Simulation summary

[r²SCAN+rVV10] wurtzite GaN with B on 8.33% of the cation sites, stress-free, one quasi-random Ga44B4N48 cell, lowest unconstrained path found for polarization reversal in 48 formula units (remark: not checked against measurements): switching barrier = 116.5 meV per formula unit
[HSE06 on r²SCAN+rVV10 geometries] polar Pca2₁ ZrO2 with cation-site fractions of 3.12% La and 3.12% Nb, stress-free, one quasi-random Zr30LaNbO64 cell, uniform polarization reversal with the polar and spacer layers swapping roles (remark: not checked against measurements; the band's highest image may be no saddle; may be too low, as this method's own top may lie elsewhere; another path to the same state is lower): switching barrier = 39.1 meV per formula unit
[r²SCAN+rVV10] wurtzite ZnO:Mg with 50% cation substitution and Mg columns running along the c axis, stress-free, Zn24Mg24O48 cell, lowest unconstrained path found for polarization reversal in 48 formula units (remark: not checked against measurements; its saddle is one of uniform reversal): switching barrier = 37.6 meV per formula unit
[HSE06 on r²SCAN+rVV10 geometries] polar Pca2₁ ZrO2 with cation-site fractions of 12.5% Sc and 12.5% Ta, stress-free, one quasi-random Zr24Sc4Ta4O64 cell, lowest unconstrained path found for polarization reversal in 32 formula units (remark: not checked against measurements; the saddle is unconfirmed): switching barrier = 45.4 meV per formula unit